Relaxed structures from a DFT study of these cases:
- the reaction Ni(hfac)* + F* + Hhfac(g) → Ni(hfac)2* + HF(g) at a top Ni atom (originally bonded to 5 F) on NiF2(110)
- the reaction Ni(hfac)2* → Ni vacancy + Ni(hfac)2(g) at a top Ni atom (originally bonded to 5 F) on NiF2(110)
- the reaction Ni* + 2 F* → Ni vacancy + NiF2(g) at a top Ni atom (originally bonded to 5 F) on NiF2(110)
- the reaction Ni* + 2 F* + 2 Hhfac(g) → Ni vacancy + Ni(hfac)2(g) + 2 HF(g) at a top Ni atom (originally bonded to 5 F) on NiF2(110)
- the vacancy left by removing a top Ni atom (originally bonded to 5 F) and 2 F on NiF2(110)
- the etch reaction NiF2(s) + 2 Hhfac(g) → Ni(hfac)2(g) + 2 HF(g) of bulk NiF2 (P42/mnm)
- a top Ni atom (originally bonded to 5 F) carrying 1 hfac (the surface has 1 F fewer) on NiF2(110)
- a top Ni atom (originally bonded to 5 F) carrying 2 hfac (the surface has 2 F fewer) on NiF2(110)

They can include metastable forms and reference structures, such as a clean host or a free molecule. Learned potentials proposed many of the starting structures, and made any amorphous part.

A slab (C10F82H2Ni36O4), relaxed in r2SCAN+rVV10 with the first 30 atoms held:
134
Lattice="11.2599 0 0 -3.6543 10.6504 0 0 0 30" pbc="T T F"
F 0.008 0.012 6.001
F 8.783 1.787 6
F 6.296 3.562 6.001
F 3.811 5.337 6.001
F 1.325 7.111 6
F -1.161 8.887 6.001
F 2.423 0.765 7.205
Ni 10.013 0.883 7.187
F 6.344 1 7.158
F -0.063 2.54 7.206
Ni 7.528 2.658 7.186
F 3.859 2.776 7.16
F 8.711 4.315 7.204
Ni 5.042 4.434 7.188
F 1.372 4.551 7.16
F 6.225 6.09 7.204
Ni 2.556 6.208 7.188
F -1.113 6.326 7.159
F 3.739 7.865 7.205
Ni 0.071 7.983 7.187
F 7.661 8.101 7.16
F 1.253 9.64 7.204
Ni -2.415 9.759 7.188
F 5.175 9.876 7.16
Ni 4.384 0.884 7.308
Ni 1.899 2.659 7.31
Ni -0.588 4.435 7.309
Ni 8.187 6.209 7.308
Ni 5.702 7.985 7.309
Ni 3.214 9.76 7.309
F 8.747 1.737 8.549
F 6.266 3.513 8.546
F 3.771 5.289 8.542
F 1.29 7.061 8.549
F -1.193 8.838 8.539
F 7.579 10.614 8.545
F 4.4 0.967 9.248
F 5.754 8.053 9.24
F 3.266 9.829 9.242
F 1.923 2.743 9.269
F -0.534 4.5 9.275
F 8.277 6.25 9.254
F 2.012 0.211 10.445
F -0.469 1.978 10.445
F 5.831 5.527 10.413
F 3.343 7.308 10.435
F 0.856 9.074 10.431
Ni 0.022 0.039 10.507
Ni 5.644 0.036 10.512
Ni 8.801 1.809 10.518
Ni 6.319 3.585 10.514
F 8.325 3.748 10.456
Ni 3.831 5.357 10.503
Ni 1.347 7.131 10.514
Ni 6.986 7.116 10.506
Ni -1.145 8.91 10.491
Ni 4.482 8.906 10.526
F 6.799 1.634 10.604
Ni 3.127 1.83 10.577
F 4.309 3.41 10.589
Ni 0.663 3.587 10.602
F 1.826 5.188 10.633
Ni -1.777 5.328 10.606
F -0.651 6.952 10.618
F 8.115 8.735 10.591
F 5.628 10.506 10.602
F 4.365 0.836 11.784
F 8.144 6.177 11.82
F 5.704 7.955 11.784
F 3.206 9.759 11.81
F 1.803 2.646 11.912
F -0.596 4.35 11.964
F -1.078 9.039 12.45
F 0.085 0.169 12.489
F 8.921 1.917 12.501
F 6.454 3.717 12.479
F 3.951 5.491 12.465
F 1.462 7.263 12.498
F 3.992 2.909 13.408
F -1.047 6.512 13.493
Ni 4.426 1.026 13.713
F 6.397 1.092 13.744
Ni 5.78 8.045 13.71
Ni 0.129 8.108 13.739
F 7.73 8.211 13.716
F 5.227 9.93 13.699
F 2.469 0.824 13.814
Ni 10.037 0.889 13.818
Ni 7.6 2.736 13.838
Ni 5.14 4.506 13.817
F 1.469 4.722 13.772
Ni 2.7 6.293 13.803
Ni 8.26 6.305 13.764
Ni -2.354 9.846 13.801
Ni 3.239 9.832 13.759
Ni 2.048 2.811 13.921
F 3.836 7.936 13.877
F 1.257 9.76 13.898
F 8.777 4.418 13.952
Ni -0.509 4.661 13.998
F 6.299 6.178 14.002
O 0.101 2.854 14.896
F 8.716 1.608 14.987
F 6.295 3.524 15.026
F 3.846 5.335 15.016
F -1.162 8.843 14.995
F 7.59 10.621 15.016
O 1.494 7.309 15.051
O 2.94 2.516 15.638
O -0.483 5.579 15.827
F 8.273 6.512 16.028
F 2.906 9.53 16.029
C 0.045 2.578 16.163
C 1.429 7.643 16.289
F 9.101 3.592 16.419
F 4.214 0.447 16.638
C 2.381 1.919 16.579
C -0.671 6.528 16.593
F 3.726 7.68 16.812
C 2.628 8.431 16.822
C 1.031 1.984 16.927
C 10.048 2.898 17.021
C -2.123 6.761 17.072
C 0.342 7.397 17.087
C 3.349 1.097 17.445
F 9.53 1.773 17.522
F -2.344 8.002 17.479
H 0.742 1.605 17.896
H 0.195 7.942 18.008
F 2.434 8.901 18.048
F -0.793 3.635 18.081
F 8.8 5.927 18.051
F 2.719 0.179 18.187
F 4.057 1.882 18.258

A slab (C10F82H2Ni36O4), relaxed in r2SCAN+rVV10 with the first 30 atoms held:
134
Lattice="11.2599 0 0 -3.6543 10.6504 0 0 0 30" pbc="T T F"
F 0.008 0.012 6.001
F 8.783 1.787 6
F 6.296 3.562 6.001
F 3.811 5.337 6.001
F 1.325 7.111 6
F -1.161 8.887 6.001
F 2.423 0.765 7.205
Ni 10.013 0.883 7.187
F 6.344 1 7.158
F -0.063 2.54 7.206
Ni 7.528 2.658 7.186
F 3.859 2.776 7.16
F 8.711 4.315 7.204
Ni 5.042 4.434 7.188
F 1.372 4.551 7.16
F 6.225 6.09 7.204
Ni 2.556 6.208 7.188
F -1.113 6.326 7.159
F 3.739 7.865 7.205
Ni 0.071 7.983 7.187
F 7.661 8.101 7.16
F 1.253 9.64 7.204
Ni -2.415 9.759 7.188
F 5.175 9.876 7.16
Ni 4.384 0.884 7.308
Ni 1.899 2.659 7.31
Ni -0.588 4.435 7.309
Ni 8.187 6.209 7.308
Ni 5.702 7.985 7.309
Ni 3.214 9.76 7.309
F 6.272 3.527 8.546
F 3.795 5.314 8.544
F 1.305 7.093 8.548
F 7.596 10.629 8.537
F 8.76 1.756 8.553
F -1.176 8.866 8.56
F 4.368 0.895 9.249
F -0.565 4.457 9.24
F 3.22 9.761 9.248
F 1.878 2.676 9.265
F 8.222 6.227 9.261
F 5.733 7.995 9.253
Ni 5.625 0.003 10.525
Ni 11.245 0.008 10.483
F 6.768 1.599 10.533
Ni 8.767 1.786 10.528
F -0.504 1.938 10.531
F 4.287 3.376 10.534
Ni 6.286 3.546 10.513
F 8.274 3.721 10.523
F 1.83 5.159 10.545
Ni 3.819 5.321 10.511
F 5.826 5.498 10.504
Ni 1.327 7.084 10.509
Ni 6.978 7.087 10.544
F 3.329 7.277 10.516
Ni -1.165 8.876 10.525
Ni 4.466 8.875 10.53
F 5.594 10.48 10.524
F 1.987 0.16 10.554
Ni 3.109 1.796 10.555
Ni 0.628 3.578 10.623
Ni -1.792 5.304 10.58
F -0.673 6.952 10.575
F 8.101 8.707 10.561
F 0.829 9.045 10.556
F 4.391 0.888 11.8
F -0.609 4.456 11.822
F 5.726 7.998 11.817
F 3.229 9.774 11.83
F 1.865 2.622 11.87
F 8.214 6.225 11.879
F 8.72 1.754 12.536
F 6.303 3.557 12.502
F 3.916 5.347 12.481
F 1.377 7.099 12.498
F 7.52 10.63 12.46
F -1.196 8.849 12.585
F 2.375 0.672 13.744
Ni 4.349 0.907 13.731
Ni 0.131 7.896 13.74
Ni 5.687 7.968 13.748
Ni -2.517 9.796 13.733
Ni 9.983 0.873 13.819
Ni 7.49 2.689 13.841
F 3.877 2.788 13.778
F 1.558 4.562 13.794
Ni 2.645 6.119 13.816
Ni 8.227 6.215 13.822
F 3.747 7.84 13.802
F 1.163 9.604 13.766
Ni 3.163 9.727 13.774
F 6.34 0.987 13.903
Ni 1.853 2.689 13.879
Ni 5.059 4.417 13.873
F 6.253 6.081 13.886
F 7.634 8.156 13.904
F 5.143 9.881 13.937
F -0.161 2.517 13.997
F 8.726 4.333 14.106
F -1.356 6.921 14.427
F 7.583 10.605 15.016
F 8.829 1.894 15.111
F 6.274 3.505 15.086
F 3.895 5.374 15.088
O 1.465 7.214 15.065
Ni 10.055 3.454 15.407
F 4.111 0.994 15.901
O 1.804 2.386 15.864
O -0.158 5.055 15.874
F 2.629 9.471 16.042
F -0.898 9.935 16.021
C 1.435 7.409 16.335
C 3.068 0.47 16.614
C 1.855 1.442 16.669
C -0.363 5.837 16.803
F 3.722 7.759 16.802
C 2.532 8.35 16.848
F 8.728 4.888 16.956
O -0.793 2.689 17.144
C 0.524 6.879 17.207
C -1.673 5.703 17.608
C 0.935 1.12 17.671
F -2.274 6.894 17.731
F 3.552 0.176 17.815
C -0.297 1.749 17.808
F 2.314 8.793 18.079
H 0.443 7.272 18.211
H 1.165 0.309 18.344
F 8.95 0.653 18.355
F -1.462 5.212 18.827
C 10.018 1.244 18.914
F 10.591 0.352 19.738
F 9.578 2.265 19.659

A slab (C10F82H2Ni36O4), relaxed in r2SCAN+rVV10 with the first 30 atoms held:
134
Lattice="11.2599 0 0 -3.6543 10.6504 0 0 0 30" pbc="T T F"
F 0.008 0.012 6.001
F 8.783 1.787 6
F 6.296 3.562 6.001
F 3.811 5.337 6.001
F 1.325 7.111 6
F -1.161 8.887 6.001
F 2.423 0.765 7.205
Ni 10.013 0.883 7.187
F 6.344 1 7.158
F -0.063 2.54 7.206
Ni 7.528 2.658 7.186
F 3.859 2.776 7.16
F 8.711 4.315 7.204
Ni 5.042 4.434 7.188
F 1.372 4.551 7.16
F 6.225 6.09 7.204
Ni 2.556 6.208 7.188
F -1.113 6.326 7.159
F 3.739 7.865 7.205
Ni 0.071 7.983 7.187
F 7.661 8.101 7.16
F 1.253 9.64 7.204
Ni -2.415 9.759 7.188
F 5.175 9.876 7.16
Ni 4.384 0.884 7.308
Ni 1.899 2.659 7.31
Ni -0.588 4.435 7.309
Ni 8.187 6.209 7.308
Ni 5.702 7.985 7.309
Ni 3.214 9.76 7.309
F 8.772 1.764 8.543
F 6.275 3.541 8.537
F -1.168 8.875 8.549
F 7.599 10.645 8.543
F 3.798 5.32 8.565
F 1.315 7.093 8.554
F -0.586 4.434 9.241
F 3.206 9.733 9.249
F 4.366 0.888 9.252
F 1.885 2.67 9.264
F 8.194 6.181 9.26
F 5.692 7.957 9.252
F 6.768 1.576 10.468
Ni 8.769 1.765 10.505
F 4.286 3.381 10.541
Ni 6.29 3.524 10.489
F 8.274 3.696 10.535
Ni 3.799 5.317 10.536
F -0.696 6.943 10.525
Ni 1.29 7.089 10.518
Ni 6.956 7.07 10.536
F 8.074 8.685 10.477
Ni -1.191 8.87 10.518
Ni 4.456 8.856 10.529
F 5.592 10.454 10.506
Ni 1.964 10.639 10.524
Ni 7.595 10.627 10.5
F 1.983 0.172 10.553
Ni 3.121 1.787 10.556
F -0.495 1.911 10.582
Ni 0.626 3.565 10.602
F 1.822 5.164 10.563
Ni -1.805 5.296 10.613
F 5.792 5.475 10.574
F 3.306 7.261 10.581
F 0.815 9.045 10.555
F 4.423 0.904 11.816
F -0.56 4.461 11.809
F 5.694 7.972 11.833
F 3.227 9.754 11.83
F 1.943 2.712 11.864
F 8.154 6.232 11.86
F 8.659 1.661 12.489
F 6.276 3.437 12.465
F 1.276 7.131 12.516
F -1.275 8.86 12.505
F 7.529 10.475 12.489
F 3.835 5.341 12.601
F 2.397 0.689 13.684
Ni 9.966 0.809 13.681
Ni 5.117 4.324 13.748
Ni 4.369 0.843 13.757
F -0.053 2.403 13.764
Ni 1.914 2.615 13.843
F 3.926 2.755 13.844
Ni 8.197 6.136 13.828
Ni 2.435 6.193 13.762
Ni 5.679 7.939 13.76
Ni -0.06 7.986 13.831
F 1.208 9.58 13.763
Ni 3.159 9.704 13.764
Ni 7.551 2.655 13.869
F 8.552 4.278 13.852
F 6.116 6.037 13.95
F 3.686 7.778 13.922
Ni -2.461 9.752 13.886
F 5.126 9.83 13.946
F 6.368 0.95 13.977
F -1.215 6.479 13.996
F 7.6 8.104 14.02
F 1.893 4.485 14.239
F 6.234 3.507 15.048
F 11.198 0.171 15.1
F 8.96 1.828 15.083
O 1.247 7.043 15.115
F -1.151 9.01 15.106
Ni -0.424 2.313 15.71
F 4.086 0.866 15.937
O 1.576 2.271 15.914
O -0.312 4.326 15.932
F 8.194 5.984 16.154
C 0.863 7.128 16.341
F 1.997 9.232 16.367
C -0.818 5.271 16.533
F 4.136 2.933 16.646
F 8.487 3.936 16.835
C 3.649 1.733 16.921
C 2.117 1.775 16.951
C 8.954 5.16 16.953
C -0.15 6.46 16.97
C 1.644 8.181 17.138
O 10.478 1.836 17.544
F 2.793 7.628 17.576
H -0.524 6.9 17.885
F 4.191 1.294 18.048
C 1.49 1.337 18.105
F 8.757 5.581 18.207
F 0.988 8.66 18.197
C 0.103 1.405 18.314
H 2.103 0.943 18.898
F 6.261 10.588 19.461
C 10.801 0.918 19.662
F 10.175 1.926 20.283
F 0.493 0.455 20.484

A slab (C10F82H2Ni36O4), relaxed in r2SCAN+rVV10 with the first 30 atoms held:
134
Lattice="11.2599 0 0 -3.6543 10.6504 0 0 0 30" pbc="T T F"
F 0.008 0.012 6.001
F 8.783 1.787 6
F 6.296 3.562 6.001
F 3.811 5.337 6.001
F 1.325 7.111 6
F -1.161 8.887 6.001
F 2.423 0.765 7.205
Ni 10.013 0.883 7.187
F 6.344 1 7.158
F -0.063 2.54 7.206
Ni 7.528 2.658 7.186
F 3.859 2.776 7.16
F 8.711 4.315 7.204
Ni 5.042 4.434 7.188
F 1.372 4.551 7.16
F 6.225 6.09 7.204
Ni 2.556 6.208 7.188
F -1.113 6.326 7.159
F 3.739 7.865 7.205
Ni 0.071 7.983 7.187
F 7.661 8.101 7.16
F 1.253 9.64 7.204
Ni -2.415 9.759 7.188
F 5.175 9.876 7.16
Ni 4.384 0.884 7.308
Ni 1.899 2.659 7.31
Ni -0.588 4.435 7.309
Ni 8.187 6.209 7.308
Ni 5.702 7.985 7.309
Ni 3.214 9.76 7.309
F 6.264 3.511 8.545
F 3.773 5.289 8.54
F 1.29 7.063 8.546
F -1.195 8.836 8.543
F 8.747 1.739 8.559
F 7.578 10.612 8.556
F 4.421 0.967 9.243
F 5.763 8.058 9.242
F 3.274 9.834 9.243
F 1.924 2.751 9.257
F -0.54 4.511 9.271
F 8.276 6.259 9.257
F 2.018 0.214 10.426
F -0.465 1.982 10.441
F 5.831 5.532 10.409
F 3.347 7.312 10.427
F 0.859 9.083 10.431
Ni 0.028 0.046 10.53
Ni 5.654 0.038 10.517
Ni 3.138 1.826 10.536
Ni 8.807 1.814 10.538
Ni 6.318 3.589 10.508
F 8.321 3.752 10.459
Ni 3.831 5.363 10.497
Ni 1.348 7.136 10.509
Ni 6.989 7.121 10.517
Ni -1.143 8.915 10.499
Ni 4.493 8.911 10.528
F 6.804 1.638 10.616
F 4.306 3.413 10.592
Ni 0.658 3.593 10.583
F 1.827 5.188 10.622
Ni -1.782 5.336 10.61
F -0.652 6.959 10.627
F 8.117 8.743 10.613
F 5.637 10.514 10.623
F 4.356 0.862 11.775
F 8.144 6.177 11.833
F 5.706 7.958 11.791
F 3.215 9.759 11.807
F 1.824 2.617 11.863
F -0.599 4.345 11.946
F 0.129 0.22 12.522
F 8.939 1.945 12.526
F 6.417 3.716 12.47
F 3.938 5.482 12.458
F 1.462 7.264 12.484
F -1.07 9.072 12.461
F -1.048 6.49 13.522
F 3.936 2.898 13.578
Ni 4.439 1.006 13.694
F 6.399 1.089 13.707
F 1.45 4.713 13.724
Ni 0.13 8.096 13.737
Ni 5.799 8.081 13.719
F 7.753 8.213 13.712
F 5.256 9.971 13.701
Ni 7.573 2.748 13.825
Ni 1.958 2.802 13.814
Ni 5.12 4.524 13.816
Ni 2.691 6.299 13.791
Ni 8.259 6.298 13.788
Ni 3.269 9.837 13.755
Ni -2.343 9.857 13.841
F 2.489 0.868 13.946
Ni 10.1 0.976 13.893
F 3.851 7.945 13.877
F 1.275 9.752 13.864
F 8.754 4.4 13.954
Ni -0.528 4.604 13.985
F 6.29 6.194 13.994
O 0.043 2.686 14.691
F 8.658 1.618 15.013
F 6.223 3.483 14.994
F 3.828 5.345 15.014
O 1.474 7.271 15.034
F -1.135 8.841 15.002
F 7.579 10.569 15.056
F 2.451 3.01 15.818
O -0.521 5.483 15.834
C 0.13 2.532 16.045
F 2.825 9.501 16.03
F 8.263 6.517 16.052
C 1.43 7.563 16.289
F 1.941 1.055 16.622
C 1.532 2.319 16.606
C -0.672 6.435 16.598
O 8.445 3.763 16.666
F 3.743 7.673 16.759
C 2.616 8.378 16.812
C 8.977 2.724 16.945
C -0.827 2.488 16.977
C -2.111 6.755 17.075
C 0.373 7.271 17.102
F 6.886 1.593 17.22
F 8.671 0.381 17.449
F -2.26 8.024 17.431
C 8.147 1.603 17.63
F 1.685 2.812 17.83
H -0.478 2.247 17.978
H 0.25 7.779 18.048
F 8.793 5.993 18.103
F 2.438 8.818 18.05
F 8.154 1.841 18.963
